First-principles data

LaHfIr2 (space group P4/mmm) by HSE06 => elastic Debye temperature 246.5 K
rhombohedral In₄BPSb₄ (space group R3m, rhombohedral) by PBEsol => formation energy 0.17 eV per atom
triclinic InMnAgS₃ (space group P1, triclinic), ε_biax = +2% in the (001) plane by Hartree-Fock => largest spin moment on one atom 4.781 μB, energy relative to the unstrained cell 5.595 meV/atom, mean in-plane stress, positive in tension 1.657 GPa
rhombohedral Y₃Ge₂ (space group R3̄m, rhombohedral) by BEEF-vdW => calculated band gap 0.00 eV
Rb2PdH6 (space group Fm-3m) by PBEsol+DMFT => largest lasting moment of a d shell in the paramagnet 0.000 μB, largest instantaneous moment of a d shell 0.836 μB
tetragonal SnScTe (space group P4/nmm, tetragonal), pressure: 2 GPa by r2SCAN-L => volume 24.6 Å³ per atom
trigonal CdSrO₂ (space group P3₁21, trigonal) by r2SCAN => lattice constant a 5.949 Å, lattice constant c 7.009 Å, density 5.380 g/cm³, mean distance to the nearest neighbour 2.216 Å
tetragonal Mo₂TiTa₃ (space group P4/mmm, tetragonal) by r2SCAN => resistivity at 300 K 27.6 μΩ cm
Pb3Sn2Se2Te3 (space group R3m) by r2SCAN => volume 31.6 Å³ per atom
monoclinic SnHgLi₂SeTe₃ (space group Cm, monoclinic), +2.4% uniaxial deformation along [010], cell otherwise fixed by r2SCAN => lowest optical phonon at the zone centre (negative if imaginary) 33.40 cm⁻¹
monoclinic ScO₂ (space group C2/m, monoclinic) by r2SCAN => mean electronic relative permittivity 4.474, long-wavelength refractive index (mean over directions) 2.115
tetragonal VCdAg₂Te₄ (space group I4̄2m, tetragonal) by r2SCAN => density 5.791 g/cm³, mean distance to the nearest neighbour 2.669 Å, lattice constant a 6.340 Å, lattice constant c 12.69 Å, mean distance from the V site to its 4 nearest neighbours 2.589 Å